First-principles data

Calculations on Be on C's site in C (space group Fd-3m) (charge +1, spin 3/2, about Td symmetry, nucleus: C with 4 C at 1.53 to 1.54 Å, 5.05 Å from the atom with the most spin, mean of 12 alike) with HSE06 yield a ¹³C hyperfine tensor eigenvalue with the smallest absolute value of 0.05 MHz, a principal ¹³C hyperfine coupling constant of intermediate magnitude of -0.07 MHz, a ¹³C hyperfine tensor eigenvalue with the largest absolute value of 1.64 MHz and a core spin-polarisation contribution to the ¹³C Fermi contact term of -0.48 MHz. With r²SCAN on r²SCAN+rVV10 geometries, we obtain for the reaction S-S + NH3 → S-NH2 + H-S of one molecule with one S-S bond in GeS$_2$ with an amorphous structure (at one 2.06 Å bond picked as typical, with the attacked S bonded to 2 S, and the leaving S to 1 S and 1 Ge at an angle of 96° to the bond) (remark: the same calculation in r2SCAN+rVV10 missed its lab check on reaction energies; a learned potential made the glass) a reaction energy relative to the gas-phase molecule and the pristine glass (negative = exothermic) of 0.43 eV.